Simulation summary

With r²SCAN, we obtain for As7 O20 P1 (space group #1) a ΔEf of -1.3 eV per atom.
With r2SCAN+rVV10, we obtain for CsNbWO5F2 (space group Pmn21) a ΔEf of -2.8 eV per atom.
With r2SCAN+U, we obtain for As2 O7 W1 (space group #4) a ΔEf of -1.7 eV per atom.
With r²SCAN, we obtain for B3 Ti1 V1 (space group #51) a ΔEf of -1.0 eV per atom.
With HSE06+D3, we obtain for ordered InPSe1.5S2.5 (space group #8) a ΔEf of -0.4 eV per atom.
Calculations on Sb4 Zr5 (space group #193) with PBEsol yield a ΔEf of -0.8 eV per atom.
With r2SCAN+rVV10, we obtain for Cu1 P2 Sr3 (space group #156) a ΔEf of -0.9 eV per atom.
With HSE06, we obtain for Al6 Cu3 Li3 S14 Zn2 (space group #21) a ΔEf of -1.1 eV per atom.
With r²SCAN, we obtain for Bi1 Mg1 O6 Ta1 (space group #113) a ΔEf of -2.2 eV per atom.
With r2SCAN+rVV10, we obtain for Cs2 Hg1 Se4 Sn1 (space group #2) a ΔEf of -0.9 eV per atom.
With r²SCAN, we obtain for Hf4 K1 La3 O24 Sb2 Te2 (space group #147) a ΔEf of -2.7 eV per atom.
With r²SCAN, we obtain for Mo1 O4 P1 (space group #63) a ΔEf of -2.1 eV per atom.
With r²SCAN, we obtain for Bi4 Mo26 Rb1 (space group #123) a ΔEf of 0.0 eV per atom.
With r²SCAN, we obtain for Al1 Ir2 V1 (space group #225) a ΔEf of -0.7 eV per atom.
With r2SCAN+rVV10, we obtain for Li2Ca(CO3)2·2H2O (space group #14) a ΔEf of -1.8 eV per atom.
Calculations on ordered Rb0.5Li1.5ScSbTe (space group #160) with r2SCAN+rVV10 yield a ΔEf of -1.1 eV per atom.